When the complex formed by a substitutional Ti impurity at the Si site and N at an interstitial site in 4H-SiC (P63mc) is calculated with HSE (remark: Ti_Si–N_i can rearrange into a lower defect; another spin is within 0.1 eV), the M_tot (q = +1) is 0 μ_B.
We ran r2SCAN+rVV10 with HSE06 band edges on a Te antisite on the Hg site in ordered Hg0.5Cd0.5Te (P-4m2) (in the growth environment that most promotes this defect) (remark: further charges may be stable) and found that its midgap formation energy is 1.39 eV.
When Sc6MgIn(001) (P4/mmm) (top layer 2 Sc, then ScIn) is calculated with r²SCAN, the workfunction is 3.55 eV.
When a N vacancy in Ga7BN8 (Cm) (4b site (0.08, 0.28, 0.53), under growth conditions most favorable to the defect) is calculated with r2SCAN with HSE06 band edges (remark: further charges may be stable), the midgap formation energy is 0.49 eV.
When a Ga vacancy in GaAlO3 (R32) is calculated with HSE (remark: further charges may be stable), the (2+/3+) triple donor level above the valence band is 0.64 eV, the (2+/3+) triple donor level below the conduction band is 5.40 eV, the (1+/2+) double donor level above the valence band is 0.98 eV, the (1+/2+) double donor level below the conduction band is 5.05 eV, the (1−/1+) transition level above the valence band is 1.76 eV and the (1−/1+) transition level below the conduction band is 4.27 eV.
When CaTi5O11(010) (Pnma) (top layer O, then O and Ti2O, from the bulk band edges) is calculated with HSE, the electron affinity (EA) is 3.69 eV.
We ran r2SCAN+rVV10 on the (112) surface of CdZnTe2 (P-4m2) (ending in Te over CdZn) and found that its E_surf is 0.39 J/m2.
When the complex formed by a substitutional Hf impurity at the Si site and a Si vacancy in beta-Si3N4 is calculated with HSE (remark: Hf_Si–v_Si(-4) may not be converged; Hf_Si–v_Si can rearrange into a lower defect; shallow levels aren't counted), the lowest stable net charge is -4 e.
When Ba6Mg7F26 (Immm) is calculated with r²SCAN, the atomic volume is 13.7 Å3/atom.
We ran r2SCAN+rVV10 with HSE06 band edges on a substitutional F impurity at the Te site in Ag2GeTe2S (Cmc21) and found that its ZPL (h⁺ capture at q = 0) is 0.49 eV, its structural relaxation energy after a defect of charge 0 captures a hole is 0.33 eV, its mean phonon energy E_ph for capture of a hole by the 0 charge state is 13 meV, its lower bound to the Huang-Rhys S factor for hole capture at a centre in charge state 0 is 25.4 and its classical barrier ΔE_b for non-radiative hole capture in the 0 charge state is 0.02 eV.
We ran r²SCAN on V migration by the interstitial mechanism in InGaAs2 (P-4m2) (ordered zinc-blende, charge +2, unpaired electrons: 3) and found that its barrier to migration along the (0 0 1) plane is 1.04 eV and its upper limit of the migration energy for three-dimensional diffusion is 1.22 eV.
We ran r²SCAN on a neutral O vacancy in BaZnOS (Cmcm) (under oxygen-rich conditions) and found that its energy of formation is 4.69 eV.
When a substitutional N impurity at the O site in Y2Mo3O12 (P-421m) (4e site (0.37, 0.87, 0.69)) is calculated with r2SCAN with HSE06 band edges, the FWHM at 300 K of the luminescence from electron capture by a centre of charge 0 is 0.64 eV.
We ran r2SCAN with HSE06 band edges on Bi vacancy in Bi10O12(SeO4)3 (C2) (site 4c at 0.24 0.5 0.82) and found that its no. of unpaired electrons for defect charge +1 is 2 and its no. of unpaired electrons for defect charge -3 is 0.00.
When RbAu(100) (Pm-3m) (top layer half a plane of Au, then Rb, from the bulk band edges) is calculated with HSE, the electron affinity (EA) is 4.21 eV.
When a substitutional N impurity at the O site in CaAl2SiO6 (Cc) (Wyckoff position 4a (0.4, 0.09, 0.63)) is calculated with r2SCAN with HSE06 band edges, the no. of unpaired electrons for defect charge +2 is 1, the no. of unpaired electrons for defect charge +1 is 0.00, the no. of unpaired electrons for defect charge 0 is 1 and the no. of unpaired electrons for defect charge -1 is 0.00.
We ran r²SCAN on Ca5Ga3(110) (I4/mcm) (top layer half a plane of Ca2Ga2, then 2 Ca) and found that its vertical relaxation of surface calcium (negative towards the centre of the slab) is 0.03 Å and its vertical relaxation of surface gallium (negative towards the centre of the slab) is -0.45 Å.
When H at an interstitial site in La2SnS5 (Pbam) (in the growth environment that most promotes this defect) is calculated with r2SCAN with HSE06 band edges, the midgap formation energy is 0.53 eV.
When a substitutional F impurity at the Se site in Ba4In2Te2Se5 (P4/mbm) (2a site (0, 0, 0), most favorable growth conditions for the defect) is calculated with r2SCAN+rVV10 with HSE06 band edges, the ΔE_f(q = +1) with the Fermi energy at the VBM is -0.61 eV and the ΔE_f(q = -1) with the Fermi energy at the VBM is 3.72 eV.
We ran r²SCAN on a self-trapped hole in KB21H18 (C2) and found that its energy gain of the trapped state over the delocalized state is 0.53 eV, its energy level above the valence band maximum is 1.26 eV and its distortion energy E_dist is 0.73 eV.
When a (0001) slab of Y2O2(CN2) (P-3m1) (top layer O, then Y, from the bulk band edges) is calculated with r²SCAN, the valence band maximum below the vacuum level is 6.23 eV.
When F on O's site in fergusonite YNbO4 (C2/c) (site 8f at 0.16 0.29 0.66) is calculated with HSE (remark: further charges may be stable), the (0/1+) donor level above the valence band is 3.95 eV, the (0/1+) donor level below the conduction band is 1.29 eV, the (1−/0) acceptor level above the valence band is 4.62 eV and the (1−/0) acceptor level below the conduction band is 0.62 eV.
We ran r2SCAN+U on a random alloy of Fe1.5In0.5O3 (R-3c) and found that its atomic volume is 10.8 Å3/atom.
When a substitutional Pm impurity at the Hg site in Cu2HgSiTeS3 (Cm) (in the growth environment that most promotes this defect) is calculated with r2SCAN with HSE06 band edges, the midgap formation energy is 0.46 eV.
We ran r2SCAN+rVV10 with HSE06 band edges on N on Te's site in rhombohedral Sb2Te3 (R-3m) (site 6c at 0 0 0.21) and found that its (1−/0) acceptor level above the valence band is 0.00 eV and its (1−/0) acceptor level below the conduction band is 0.43 eV.
We ran r²SCAN on CaMg2Ag2Sn2(0001) (R-3m) (top layer half a plane of Ca, then Sn) and found that its mean of the two principal surface stresses (tension positive) is -0.2 N/m.
When a substitutional Tm impurity at the Zn site in Zn2GaO2N (Cmc21) (in equilibrium with the competing phases the host would decompose into) is calculated with r2SCAN with HSE06 band edges, the midgap formation energy is 0.62 eV.
We ran r²SCAN on IrSbS(001) (Pca21) (top layer Sb, then Ir) and found that its workfunction is 4.94 eV.
We ran r²SCAN on CsN3O4(100) (Pca21) (top layer O, then Cs and N, from the bulk band edges) and found that its valence band maximum below the vacuum level is 6.57 eV.
When H at an interstitial site in ordered Sr0.5Ca0.5Se (P4/nmm) (in the growth environment that most promotes this defect) is calculated with r2SCAN+rVV10 with HSE06 band edges, the ΔE_f(q = +1) with the Fermi energy at the VBM is 0.51 eV, the ΔE_f(q = 0) with the Fermi energy at the VBM is 2.56 eV and the ΔE_f(q = -1) with the Fermi energy at the VBM is 3.75 eV.
We ran r2SCAN with HSE06 band edges on La on Ca's site in Ca3WO6 (R-3) (remark: further charges may be stable) and found that its no. of unpaired electrons for defect charge +1 is 0.00 and its no. of unpaired electrons for defect charge 0 is 1.
We ran r²SCAN on Ta2CN(001) (P4/mmm) (top layer TaN, then TaC) and found that its workfunction is 2.98 eV.